With CCSD(T)//ωB97X-D3(BJ), we obtain for the gas-phase dissociation SF4Cl → SF3Cl + F (remark: not checked against measurements) a D_0 of 1.81 eV.
With PBE0-D3(BJ)//ωB97X-D3(BJ), we obtain for the RhF + OH dissociation channel of the isolated RhF(OH) molecule (remark: not checked against measurements) a D_0 of 3.42 eV.
With PBE0-D3(BJ)//ωB97X-D3(BJ), we obtain for the gas-phase dissociation Nb(OEt) → Nb + OEt (remark: not checked against measurements; a structure keeps a stray imaginary mode) a D_0 of 4.01 eV.
With B2GP-PLYP-D3(BJ)//ωB97X-D3(BJ), we obtain for the gas-phase dissociation AlMe2(iPr) → AlMe(iPr) + CH3 (remark: not checked against measurements) a D_0 of 3.44 eV.
Calculations on the gas-phase diatomic LaF dissociating to La + F with B2GP-PLYP-D3(BJ)//ωB97X-D3(BJ) (remark: not checked against measurements; includes a large, rough spin-orbit shift; spin-contaminated; an atom's spin-orbit lowering may be too small) yield a D_0 of 6.61 eV.
With PBE0-D3(BJ)//ωB97X-D3(BJ), we obtain for the gas-phase dissociation AlMe2(NMe3) → AlMe(NMe3) + CH3 (remark: not checked against measurements) a D_0 of 2.39 eV.
Calculations on the gas-phase dissociation AlH2(OtBu) → AlH2 + OtBu with r2SCAN-D4//ωB97X-D3(BJ) (remark: not checked against measurements) yield a D_0 of 4.74 eV.
Calculations on the gas-phase dissociation BCl(OMe) → BCl + OCH3 with PBE0-D3(BJ)//ωB97X-D3(BJ) (remark: not checked against measurements) yield a D_0 of 4.27 eV.
With B2GP-PLYP-D3(BJ)//ωB97X-D3(BJ), we obtain for the WFCl3 + F channel of gas-phase WF2Cl3 dissociation (remark: not checked against measurements) a D_0 of 4.61 eV.
Calculations on the gas-phase dissociation SiCl3(NMe2) → SiCl3 + NMe2 with CCSD(T)//ωB97X-D3(BJ) (remark: not checked against measurements) yield a D_0 of 4.25 eV.
With ωB97M-V//ωB97X-D3(BJ), we obtain for the gas-phase dissociation CoCp(OH2) → Co(OH2) + Cp (remark: not checked against measurements) a D_0 of 3.25 eV.
With B2GP-PLYP-D3(BJ)//ωB97X-D3(BJ), we obtain for the gas-phase dissociation Si(CH2tBu)(OMe)3 → Si(OMe)3 + CH2tBu (remark: not checked against measurements) a D_0 of 3.96 eV.
Calculations on the SnI2 + I channel of gas-phase SnI3 dissociation with r2SCAN-D4//ωB97X-D3(BJ) (remark: not checked against measurements) yield a D_0 of 1.18 eV.
Calculations on the MgF + OH dissociation channel of the isolated MgF(OH) molecule with CCSD(T)//ωB97X-D3(BJ) (remark: not checked against measurements) yield a D_0 of 4.71 eV.
With B2GP-PLYP-D3(BJ)//ωB97X-D3(BJ), we obtain for the gas-phase dissociation GaMe2(OSiMe3) → GaMe(OSiMe3) + CH3 (remark: not checked against measurements) a D_0 of 3.13 eV.
Calculations on the gas-phase dissociation GaF3(NHMe2) → GaF3 + HNMe2 with PBE0-D3(BJ)//ωB97X-D3(BJ) (remark: not checked against measurements) yield a D_0 of 1.80 eV.
Calculations on the gas-phase dissociation InMe3(NH3) → InMe3 + NH3 with CCSD(T)//ωB97X-D3(BJ) (remark: not checked against measurements) yield a D_0 of 0.64 eV.
Calculations on the gas-phase dissociation Ti(C5Me5) → Ti + C5Me5 with r2SCAN-D4//ωB97X-D3(BJ) (remark: not checked against measurements; a ground state's spin is unsure) yield a D_0 of 3.83 eV.
Calculations on the gas-phase dissociation tBuCHO → (CH3)3CCO + H (parent molecule: 2,2-dimethylpropanal) with CCSD(T)//ωB97X-D3(BJ) (remark: not checked against measurements) yield a D_0 of 3.77 eV.
With B2GP-PLYP-D3(BJ)//ωB97X-D3(BJ), we obtain for the gas-phase dissociation SiMe(NH2)3 → Si(NH2)3 + CH3 (remark: not checked against measurements) a D_0 of 3.93 eV.
With r2SCAN-D4//ωB97X-D3(BJ), we obtain for the gas-phase dissociation ZrCl2(OtBu) → ZrCl(OtBu) + Cl (remark: not checked against measurements; a ground state's spin is unsure) a D_0 of 5.41 eV.
With r2SCAN-D4//ωB97X-D3(BJ), we obtain for the gas-phase dissociation SiHMe(OEt) → SiH(OEt) + CH3 (remark: not checked against measurements) a D_0 of 2.36 eV.
With PBE0-D3(BJ)//ωB97X-D3(BJ), we obtain for the gas-phase dissociation SnMe2(SiH3) → SnMe(SiH3) + CH3 (remark: not checked against measurements) a D_0 of 1.83 eV.
Calculations on the CF3N + O channel of gas-phase CF3NO dissociation (parent molecule: trifluoronitrosomethane) with CCSD(T)//ωB97X-D3(BJ) (remark: not checked against measurements) yield a D_0 of 5.01 eV.
Calculations on the CoF + OH dissociation channel of the isolated CoF(OH) molecule with ωB97M-V//ωB97X-D3(BJ) (remark: not checked against measurements; a ground state's spin is unsure; spin-contaminated) yield a D_0 of 4.21 eV.
Calculations on the gas-phase dissociation Si(vinyl)Cl → Si(vinyl) + Cl with PBE0-D3(BJ)//ωB97X-D3(BJ) (remark: not checked against measurements) yield a D_0 of 4.46 eV.
With ωB97M-V//ωB97X-D3(BJ), we obtain for the GaCl + Br channel of gas-phase GaClBr dissociation (remark: not checked against measurements) a D_0 of 1.36 eV.
Calculations on the NiCl + H channel of gas-phase NiHCl dissociation with CCSD(T)//ωB97X-D3(BJ) (remark: not checked against measurements) yield a D_0 of 2.47 eV.
With PBE0-D3(BJ)//ωB97X-D3(BJ), we obtain for the gas-phase dissociation Zr(OMe)3 → Zr(OMe)2 + OCH3 (remark: not checked against measurements; a ground state's spin is unsure) a D_0 of 5.03 eV.
With CCSD(T)//ωB97X-D3(BJ), we obtain for the Al(NH2)2 + F channel of gas-phase AlF(NH2)2 dissociation (remark: not checked against measurements) a D_0 of 6.92 eV.
Calculations on the RhCl(CO) + CO dissociation channel of the isolated RhCl(CO)2 molecule with CCSD(T)//ωB97X-D3(BJ) (remark: not checked against measurements; a ground state's spin is unsure) yield a D_0 of 1.94 eV.
Calculations on the TeO + F channel of gas-phase TeOF dissociation with PBE0-D3(BJ)//ωB97X-D3(BJ) (remark: not checked against measurements) yield a D_0 of 3.60 eV.